Calculated properties

Ge–Ge bond cleavage by water in the Ge cluster model GeH2(GeH3)-GeH3 in the aqueous phase, 3 further explicit waters, in pure water, direct path with no adduct by DLPNO-CCSD(T)/CBS//B3LYP-D4 plus ωB97M-V/SMD solvation (remark: this method missed its lab check; no saddle was found, so a constrained structure stands in for it) -> Gibbs energy of the first transition state relative to the separated reactants (Ge-O forms and Ge-Ge breaks, 25 °C) 183.8 kJ/mol
F⁻-facilitated Si–Si hydrolysis step in aqueous silicon etching (cluster model SiH2(SiH3)-SiH3), 3 further explicit waters, etchant at 1 mol/L, direct path with no adduct by r²SCAN-D4/SMD//B3LYP-D4 (remark: this method missed its lab check; no saddle was found, so a constrained structure stands in for it) -> Gibbs energy of the first transition state relative to the separated reactants (Si-O forms, Si-Si breaks and H transfer, 25 °C) 116.0 kJ/mol
aqueous cleavage of the Si-O bond of Si(OH)-O at a corner of the cube Si8O12, whose other corners bear H (a cluster model of SiO2) by HF, 3 further explicit waters, etchant at 1 mol/L, associative path by ωB97M-V/SMD//B3LYP-D4 (remark: this method missed its lab check; in ωB97M-V/SMD it lies below a neighboring minimum, so is no barrier from that side) -> Gibbs energy of the first transition state relative to the separated reactants (Si-F forms, 25 °C) 18.9 kJ/mol
aqueous-phase scission of the silicon–germanium bond in SiH2(GeH3)-GeH3 (a molecular model for SiGe) by NH3, 3 further explicit waters, etchant at 1 mol/L, direct path with no adduct by PBE0-D3(BJ)/SMD//B3LYP-D4 (remark: this method missed its lab check; no saddle was found, so a constrained structure stands in for it) -> Gibbs energy of the first transition state relative to the separated reactants (Si-N forms and Si-Ge breaks, 25 °C) 122.3 kJ/mol
F⁻-assisted hydrolysis of the Si–N bond in the silicon nitride cluster model SiF3-N(SiH3)2 in aqueous solution, 3 further explicit waters, etchant at 1 mol/L, associative path by PBE0-D3(BJ)/SMD//B3LYP-D4 (remark: this method missed its lab check; no saddle was found, so a constrained structure stands in for it; in ωB97M-V/SMD it lies below a neighboring minimum, so is no barrier from that side) -> Gibbs energy of the first transition state relative to the separated reactants (Si-F forms, 25 °C) 29.7 kJ/mol
aqueous cleavage of the Ge-Ge bond of GeH3-GeH3 (a cluster model of germanium) by HF2⁻, 3 further explicit waters, etchant at 1 mol/L, direct path with no adduct by r²SCAN-D4/SMD//B3LYP-D4 (remark: this method missed its lab check; no saddle was found, so a constrained structure stands in for it) -> Gibbs energy of the first transition state relative to the separated reactants (Ge-F forms and Ge-Ge breaks, 25 °C) 148.4 kJ/mol
Ge(OH)3-OSi(OH)3 + H3O⁺ acid hydrolysis reaction (aqueous, Ge-O cleavage, SiGe oxide cluster model), 3 further explicit waters, etchant at 1 mol/L, associative path by LC-ωPBE-D3(BJ)/SMD//B3LYP-D4 (remark: this method missed its lab check; in ωB97M-V/SMD it lies below a neighboring minimum, so is no barrier from that side; probably too high, as the hydronium must stay beside the bond) -> Gibbs energy of the first transition state relative to the separated reactants (Ge-O forms, 25 °C) 49.2 kJ/mol, Gibbs energy of the second transition state relative to the separated reactants (H transfer, 25 °C) 66.8 kJ/mol, Gibbs energy of the third transition state relative to the separated reactants (Ge-O breaks and H transfer, 25 °C) 70.1 kJ/mol
hydrolysis of the Si–O bond in the SiO2 cluster model Si(OH)3-OSiH3 by H2O in aqueous solution, 6 further explicit waters, in pure water, associative path by r²SCAN-D4/SMD//B3LYP-D4 (remark: this method missed its lab check; in ωB97M-V/SMD it lies below a neighboring minimum, so is no barrier from that side) -> Gibbs energy of the first transition state relative to the separated reactants (Si-O forms and H transfer, 25 °C) 50.6 kJ/mol, Gibbs energy of the second transition state relative to the separated reactants (H transfer, 25 °C) 62.2 kJ/mol, Gibbs energy of the third transition state relative to the separated reactants (Si-O breaks, 25 °C) 67.3 kJ/mol
combined attack of HF and H3O⁺ in aqueous solution that cleaves the Si–N bond at a SiH-NH vertex of the Si4(NH)6 cage (silicon nitride cluster model, H on the other vertices), 3 further explicit waters, etchant at 1 mol/L, its parts already together, associative path by PBE0-D3(BJ)/SMD//B3LYP-D4 (remark: this method missed its lab check; in ωB97M-V/SMD it lies below a neighboring minimum, so is no barrier from that side) -> Gibbs energy of the first transition state relative to the separated reactants (Si-F forms and 3 H transfers, 25 °C) -27.3 kJ/mol, Gibbs energy of the second transition state relative to the separated reactants (Si-N breaks, 25 °C) -86.9 kJ/mol
reaction of SiH3-Cl with aqueous H3O⁺ that breaks the Si-Cl bond by acid hydrolysis, 3 further explicit waters, etchant at 1 mol/L, associative path by PBE0-D3(BJ)/SMD//B3LYP-D4 (remark: this method missed its lab check; no saddle was found, so a constrained structure stands in for it; probably too high, as the hydronium must stay beside the bond) -> Gibbs energy of the first transition state relative to the separated reactants (Si-O forms, 25 °C) 51.9 kJ/mol
aqueous-phase reaction in which H2O2 oxidizes the Si-H bond of a SiH2(GeH3)-H cluster used to model SiGe, 3 further explicit waters, etchant at 1 mol/L, multistep oxidation by r²SCAN-D4/SMD//B3LYP-D4 (remark: this method missed its lab check; in ωB97M-V/SMD it lies below a neighboring minimum, so is no barrier from that side) -> Gibbs energy of the first transition state relative to the separated reactants (Si-O forms and 2 H transfers, 25 °C) 81.9 kJ/mol
Si–N bond-breaking reaction between H2SO4 and SiF3-N(SiH3)2 (silicon nitride in the cluster approximation) under aqueous conditions, 3 further explicit waters, etchant at 1 mol/L, its parts already together, associative path by LC-ωPBE-D3(BJ)/SMD//B3LYP-D4 (remark: this method missed its lab check; no saddle was found, so a constrained structure stands in for it) -> Gibbs energy of the first transition state relative to the separated reactants (Si-O forms, 25 °C) 52.4 kJ/mol
the aqueous cleavage of the Si-Si bond of SiF2-Si on an edge of a ten-atom cage cut from silicon and capped with H, as on a (100) face (a cluster model of silicon) by HF, 3 further explicit waters, etchant at 1 mol/L, associative path by ωB97M-V/SMD//B3LYP-D4 (remark: this method missed its lab check; in ωB97M-V/SMD it lies below a neighboring minimum, so is no barrier from that side) -> Gibbs energy of the first transition state relative to the separated reactants (Si-F forms and H transfer, 25 °C) 27.9 kJ/mol
aqueous-phase reaction in which H2O2 oxidizes the Si-H bond of a Si(GeH3)3-H cluster used to model SiGe, 3 further explicit waters, etchant at 1 mol/L, multistep oxidation by LC-ωPBE-D3(BJ)/SMD//B3LYP-D4 (remark: this method missed its lab check; in ωB97M-V/SMD it lies below a neighboring minimum, so is no barrier from that side) -> Gibbs energy of the first transition state relative to the separated reactants (Si-O forms and 2 H transfers, 25 °C) 107.8 kJ/mol
silicon oxidation by aqueous H2O2 in the cluster approximation (Si-Si bond of Si(SiH3)2(OH)-SiH3), 2 further explicit waters, etchant at 1 mol/L, multistep oxidation by DLPNO-CCSD(T)/CBS//B3LYP-D4 plus ωB97M-V/SMD solvation (remark: this method missed its lab check; in ωB97M-V/SMD it lies below a neighboring minimum, so is no barrier from that side) -> Gibbs energy of the first transition state relative to the separated reactants (Si-O forms and 2 H transfers, 25 °C) 101.1 kJ/mol
aqueous-phase scission of the silicon–germanium bond in SiH(SiH3)2-GeH3 (a molecular model for SiGe) by HF, 3 further explicit waters, etchant at 1 mol/L, associative path by LC-ωPBE-D3(BJ)/SMD//B3LYP-D4 (remark: this method missed its lab check; in ωB97M-V/SMD it lies below a neighboring minimum, so is no barrier from that side) -> Gibbs energy of the first transition state relative to the separated reactants (Si-F forms and 2 H transfers, 25 °C) 82.2 kJ/mol, Gibbs energy of the third transition state relative to the separated reactants (H transfer, 25 °C) 114.3 kJ/mol